Computed values

Formula; Space group; Case; Theory; Remark; Result
Mg2MnNi3(10-10) slab; P63/mmc; 4.2 Å slab; r2SCAN; -; magnetic moment 0.86 μB per atom
LaAgIn5; P4/mmm; neutral In interstitial, 28-atom cell, from the pure elements; r2SCAN; -; formation energy 0.74 eV
Ga3Al2B3P8; P222; neutral antisite Al on the B sublattice (site 1 of 3), supercell size: 32 atoms, reference: pure elements; HSE06; doubtful: it includes the strain energy of another functional's geometry; formation energy -1.87 eV
ordered In0.4Ga0.6P0.8As0.2; Cm; -; PBEsol; without LO-TO splitting; highest zone-center phonon 363 cm⁻¹
HfNb3WC5; R3m; Ti substituting for W, 1 in 4; HSE06; -; density of states within about 0.4 eV of the Fermi level 0.233 states/eV per atom
Fe3Co2Ni3(110) slab; P4mm; 5.2 Å slab; HSE06; -; calculated band gap 0.00 eV
NbSe4; C2/c; Bi dopant on a Nb site, 1 of 6 replaced; r2SCAN; -; "lattice constant a 8.458 Å; lattice constant b 8.459 Å; lattice constant c 6.702 Å; mean distance from the doped site to its 8 nearest neighbours 2.936 Å; change in volume per atom 4.796 %"
Li2MgTiO4(100) slab; I-4m2; 6.0 Å slab; HSEsol; -; ionization energy 6.63 eV
BaSrSnTe3; C2; -; PBEsol; -; calculated band gap 1.42 eV
YZr5N6; C2/m; -; r2SCAN; -; "lattice constant a 5.671 Å; lattice constant b 9.809 Å; lattice constant c 5.671 Å; density 7.021 g/cm³; mean distance to the nearest neighbour 2.282 Å; β of the conventional cell 109.4 °"
MgV2O4; I41/amd; Nb dopant on a Mg site, 1 of 4 replaced; PBEsol; not the ground state; "spin polarisation near the Fermi level 57.74 %; net spin moment of the cell 15.81 μB; largest spin moment on one atom 1.587 μB"
TiVMoPt(110) slab; F-43m; 8.7 Å slab; PBEsol; -; density of states within about 0.2 eV of the Fermi level 0.933 states/eV per atom
Ti3B3N; Cmcm; (001) surface, 4.5 Å film; HISS; -; work function 3.75 eV
Y2ZnGa3(11-20) slab; P3m1; 4.3 Å slab; r2SCAN; -; work function 3.56 eV
PbN2S2; P212121; neutral Pb-site vacancy, 40 atoms/cell; r2SCAN; -; "calculated widest gap near the Fermi level 1.014 eV; calculated gap between filled and empty levels 0.142 eV"
Cs2NbBr2I4; I4/mmm; Bi dopant on a Nb site, 1 of 4 replaced; PET-OMat-S (machine-learned potential); -; substitution energy 0.23 eV
TaIrSi; Pnma; V substituting for Ta, 1 in 8; MACE-MPA-0 (machine-learned potential); -; substitution energy 0.40 eV
Fe4CoPt3; I4/mmm; (100) surface, 9.4 Å film; HISS; doubtful: the cells may be in different spin or electronic states, so their differences needn't come from the stated change; magnetic moment 2.06 μB per atom
BaMnF4 (barium manganese tetrafluoride); Cmc21; (010) slab, 15.1 Å slab; HSEsol; not the ground state; largest spin moment on one atom 4.406 μB
Ta3Pt; Pm-3n; -; LDA; doubtful: the average over energy may be far from the value at the Fermi level itself, and can even change the other way; density of states within about 0.4 eV of the Fermi level 0.963 states/eV per atom
La3NbO7; C2221; Sr substituting for La (6-fold site), 8.33% Sr; PBEsol; -; "net spin moment of the cell 0.917 μB; largest spin moment on one atom 0.111 μB"
Nb5Se4; I4/m; Cl dopant on a Se site, 1 of 12 replaced; r2SCAN+SOC; -; density of states within about 0.4 eV of the Fermi level 0.524 states/eV per atom
Ba2CuGe2O7; P-421m; -; r2SCAN; -; formation energy -2.22 eV per atom
MgFe4Sn6(001) slab; I-42m; 9.5 Å slab; r2SCAN; doubtful; spin polarisation near the Fermi level -41.74 %